DFT results

Ba3Sr2Mg2Au4 (P-3m1) | r²SCAN+rVV10 | plasma frequency: 2.61 eV | rms Fermi velocity: 4.02 ×10⁵ m/s | resistivity times mean free path: 33.0 ×10⁻¹⁶ Ω m² | lowest plasma frequency: 1.98 eV | highest plasma frequency: 2.87 eV | resistivity times mean free path along best axis: 28.8 ×10⁻¹⁶ Ω m²
Y2Ir3PtAl4 (P-4m2) | r2SCAN meta-GGA | plasma frequency: 4.28 eV | rms Fermi velocity: 5.34 ×10⁵ m/s | resistivity times mean free path: 14.8 ×10⁻¹⁶ Ω m² | lowest plasma frequency: 3.84 eV | highest plasma frequency: 4.49 eV | resistivity times mean free path along best axis: 12.7 ×10⁻¹⁶ Ω m²
Y3Pd4Ge4 (Immm, no. 71) | r2SCAN meta-GGA | plasma frequency: 2.98 eV | rms Fermi velocity: 3.36 ×10⁵ m/s | resistivity times mean free path: 21.5 ×10⁻¹⁶ Ω m² | lowest plasma frequency: 2.65 eV | highest plasma frequency: 3.44 eV | resistivity times mean free path along best axis: 17.9 ×10⁻¹⁶ Ω m²
Sr5Ga5Bi (P-6m2, no. 187) | r2SCAN meta-GGA | plasma frequency: 1.16 eV | rms Fermi velocity: 3.34 ×10⁵ m/s | resistivity times mean free path: 129 ×10⁻¹⁶ Ω m² | lowest plasma frequency: 0.99 eV | highest plasma frequency: 1.23 eV | resistivity times mean free path along best axis: 117 ×10⁻¹⁶ Ω m²